With r2SCAN, we obtain for a Ga atom (with a share of the trapped electrons; neighbours O at 1.87, 1.90 and 1.92 Å; nearest metal Zn at 2.32 Å; 4.51 Å from the defect) at interstitial H (charge -1; as a hydroxyl; nearest metals Zn at 2.3 Å, Zn at 2.4 Å, Ga at 2.6 Å, Zn at 2.9 Å and Ga at 2.9 Å) in a-GaZnO (Ga:Zn = 1:1) (remark: a learned potential made the glass; metals trap two of the electrons; includes a lasting rearrangement of the glass) a gain of s electrons in the atom's sphere (relative to the same atom without the defect) of 0.12.

With r2SCAN, we obtain for an In atom (with a share of the trapped electrons; neighbours O at 2.14, 2.21, 2.22 and 2.32 Å; nearest metal In at 2.97 Å; 3.24 Å from the defect) at interstitial H (charge -1; as a hydroxyl; nearest metals Zn at 2.5 Å, Zn at 2.6 Å, In at 2.7 Å, In at 2.8 Å and In at 2.9 Å) in a-InZnO (In:Zn = 2:1) (remark: a learned potential made the glass; metals trap two of the electrons, and in HSE06 such forms are almost never as stable as charge +1; includes a lasting rearrangement of the glass) a gain of s electrons in the atom's sphere (relative to the same atom without the defect) of 0.09.

With r2SCAN, we obtain for a Ga atom (with a share of the trapped electrons; neighbours O at 1.90, 1.94 and 1.97 Å; nearest metal Zn at 2.40 Å; 1.92 Å from the defect) at an O vacancy holding one H (charge -1; as H on metal; the missing O was bonded to 2 Ga and 1 Zn; nearest metals Zn at 1.8 Å, Ga at 1.9 Å, Ga at 2.1 Å, Zn at 2.7 Å and Ga at 3.4 Å) in a-GaZnO (Ga:Zn = 1:2) (remark: a learned potential made the glass; metals trap two of the electrons, and in HSE06 such forms are almost never as stable as charge +1) a gain of s electrons in the atom's sphere (relative to the same atom without the defect) of 0.18.

With r2SCAN, we obtain for an In atom (with a share of the trapped electrons; neighbours O at 2.20, 2.23, 2.26 and 2.45 Å; nearest metal Zn at 2.65 Å; 3.23 Å from the defect) at interstitial H (charge -1; as a hydroxyl; nearest metals Zn at 2.5 Å, Zn at 2.6 Å, In at 2.8 Å, Ga at 3.0 Å and In at 3.2 Å) in In-Ga-Zn oxide (amorphous, 2:1:3 metal atomic ratio) (remark: a learned potential made the glass; it may ionize in a larger cell; metals trap two of the electrons, and in HSE06 such forms are almost never as stable as charge +1; includes a lasting rearrangement of the glass) a gain of s electrons in the atom's sphere (relative to the same atom without the defect) of 0.22.

With r2SCAN, we obtain for an In atom (with a share of the trapped electrons; neighbours O at 2.15, 2.24, 2.29 and 2.29 Å; nearest metal In at 2.88 Å; 2.81 Å from the defect) at interstitial H (charge -1; as a hydroxyl; nearest metals In at 2.5 Å, Ga at 2.7 Å, In at 2.8 Å, In at 2.8 Å and In at 3.1 Å) in a-InGaO (In:Ga = 3:1) (remark: a learned potential made the glass; metals trap two of the electrons, and in HSE06 such forms are almost never as stable as charge +1) a gain of s electrons in the atom's sphere (relative to the same atom without the defect) of 0.13.

Calculations on a Ga atom (with a share of the trapped electrons; neighbours O at 1.83, 1.85 and 1.85 Å; nearest metal In at 2.79 Å; 1.63 Å from the defect) at an O vacancy with one H 4.3 Å away (charge -1; as H on metal; the missing O was bonded to 1 In and 2 Ga; the metals nearest to the vacant site are Ga at 1.6 Å, Ga at 1.7 Å, In at 1.8 Å, Ga at 2.7 Å and Ga at 4.2 Å) in amorphous In-Ga oxide (In:Ga = 1:1) with r2SCAN (remark: a learned potential made the glass; metals trap two of the electrons, and in HSE06 such forms are almost never as stable as charge +1) yield a gain of s electrons in the atom's sphere (relative to the same atom without the defect) of 0.05.

Calculations on a Zn atom (with a share of the trapped electrons; neighbours O at 1.97, 2.04 and 2.13 Å; nearest metal In at 2.57 Å; 2.4 Å from the defect) at interstitial H (charge -1; as a hydroxyl; nearest metals Zn at 2.4 Å, Zn at 2.4 Å, Zn at 2.4 Å, Ga at 2.6 Å and In at 2.7 Å) in In-Ga-Zn oxide (amorphous, 1:3:2 metal atomic ratio) with r2SCAN (remark: a learned potential made the glass; metals trap two of the electrons, and in HSE06 such forms are almost never as stable as charge +1; includes a lasting rearrangement of the glass) yield a gain of s electrons in the atom's sphere (relative to the same atom without the defect) of 0.06.

With r2SCAN, we obtain for a Ga atom (with a share of the trapped electrons; neighbours O at 1.88, 1.90 and 2.01 Å; nearest metal Ga at 2.64 Å; 1.57 Å from the defect) at an O vacancy (charge 0; the missing O was bonded to 1 In and 2 Ga; nearest metals Ga at 1.6 Å, Ga at 1.6 Å, In at 2.3 Å, Ga at 3.5 Å and Ga at 3.8 Å) in amorphous In-Ga-Zn oxide (In:Ga:Zn = 2:3:1) (remark: a learned potential made the glass) a gain of s electrons in the atom's sphere (relative to the same atom without the defect) of 0.09.

With r2SCAN, we obtain for a Ga atom (with a share of the trapped electrons; neighbours O at 1.86, 1.94 and 1.94 Å; nearest metal Ga at 2.54 Å; 4.01 Å from the defect) at interstitial H (charge -1; as a hydroxyl; nearest metals Ga at 2.3 Å, Ga at 2.3 Å, Zn at 3.0 Å, Ga at 3.0 Å and Ga at 3.1 Å) in a-GaZnO (Ga:Zn = 5:1) (remark: a learned potential made the glass; the structure isn't a minimum in HSE06; metals trap two of the electrons) a gain of s electrons in the atom's sphere (relative to the same atom without the defect) of 0.09.

Calculations on an In atom (with a share of the trapped electrons; neighbours O at 2.08, 2.15, 2.24, 2.41 and 2.48 Å; nearest metal Ga at 2.58 Å; 1.77 Å from the defect) at an O vacancy with one H 4.2 Å away (charge -1; as H on metal; the missing O was bonded to 1 In and 3 Zn; the metals nearest to the vacant site are Ga at 1.5 Å, In at 1.8 Å, Zn at 2.5 Å, Zn at 2.6 Å and Zn at 3.3 Å) in In-Ga-Zn oxide (amorphous, 1:1:4 metal atomic ratio) with r2SCAN (remark: a learned potential made the glass; metals trap two of the electrons, and in HSE06 such forms are almost never as stable as charge +1) yield a gain of s electrons in the atom's sphere (relative to the same atom without the defect) of 0.09.

With r2SCAN, we obtain for a Zn atom (with a share of the trapped electrons; neighbours O at 2.00, 2.06 and 2.12 Å; nearest metal Ga at 2.55 Å; 2.35 Å from the defect) at interstitial H (charge -1; as a hydroxyl; nearest metals Ga at 2.3 Å, Zn at 2.3 Å, Zn at 2.6 Å, Zn at 2.7 Å and Zn at 2.8 Å) in In-Ga-Zn oxide (amorphous, 1:3:6 metal atomic ratio) (remark: a learned potential made the glass; metals trap two of the electrons, and in HSE06 such forms are almost never as stable as charge +1) a gain of s electrons in the atom's sphere (relative to the same atom without the defect) of 0.07.

Calculations on a Zn atom (with a share of the trapped electrons; neighbours O at 2.04, 2.05 and 2.07 Å; nearest metal Ga at 2.42 Å; 5.19 Å from the defect) at interstitial H (charge -1; as a hydroxyl; nearest metals Ga at 2.4 Å, Ga at 2.6 Å, Ga at 2.8 Å, Ga at 2.9 Å and Ga at 3.1 Å) in a-GaZnO (Ga:Zn = 2:1) with r2SCAN (remark: a learned potential made the glass; metals trap two of the electrons) yield a gain of s electrons in the atom's sphere (relative to the same atom without the defect) of 0.07.

Calculations on an In atom (with a share of the trapped electrons; neighbours O at 2.01, 2.16 and 2.19 Å; nearest metal In at 2.74 Å; 4.03 Å from the defect) at interstitial H (charge -1; as a hydroxyl; nearest metals In at 2.6 Å, In at 2.7 Å, In at 2.7 Å, In at 3.0 Å and In at 3.1 Å) in In-Ga-Zn oxide (amorphous, 4:1:1 metal atomic ratio) with r2SCAN (remark: a learned potential made the glass; it may ionize in a larger cell; metals trap two of the electrons, and in HSE06 such forms are almost never as stable as charge +1) yield a gain of s electrons in the atom's sphere (relative to the same atom without the defect) of 0.18.

Calculations on a Ga atom (with a share of the trapped electrons; neighbours O at 1.85, 1.85 and 2.00 Å; nearest metal Ga at 2.43 Å; 1.7 Å from the defect) at an O vacancy (charge 0; the missing O was bonded to 1 In and 2 Ga; nearest metals Ga at 1.1 Å, Ga at 1.7 Å, In at 2.6 Å, In at 3.0 Å and Zn at 3.3 Å) in amorphous In-Ga-Zn oxide (In:Ga:Zn = 2:1:1) with r2SCAN (remark: a learned potential made the glass) yield a gain of s electrons in the atom's sphere (relative to the same atom without the defect) of 0.08.

Calculations on an In atom (with a share of the trapped electrons; neighbours O at 2.09, 2.14 and 2.15 Å; nearest metal In at 2.89 Å; 2.1 Å from the defect) at an O vacancy holding one H (charge -1; as H on metal; the missing O was bonded to 4 In; nearest metals In at 2.1 Å, In at 2.1 Å, In at 2.5 Å, In at 2.6 Å and In at 2.8 Å) in In-Ga-Zn oxide (amorphous, 3:1:1 metal atomic ratio) with r2SCAN (remark: a learned potential made the glass; it may ionize in a larger cell; metals trap two of the electrons, and in HSE06 such forms are almost never as stable as charge +1) yield a gain of s electrons in the atom's sphere (relative to the same atom without the defect) of 0.17.

Calculations on an In atom (with a share of the trapped electrons; neighbours O at 2.12, 2.19, 2.20 and 2.27 Å; nearest metal In at 2.77 Å; 3.79 Å from the defect) at interstitial H (charge -1; as a hydroxyl; nearest metals In at 2.4 Å, In at 2.5 Å, In at 2.5 Å, In at 2.6 Å and Ga at 3.0 Å) in a-InGaO (In:Ga = 2:1) with r2SCAN (remark: a learned potential made the glass; metals trap two of the electrons, and in HSE06 such forms are almost never as stable as charge +1; includes a lasting rearrangement of the glass) yield a gain of s electrons in the atom's sphere (relative to the same atom without the defect) of 0.15.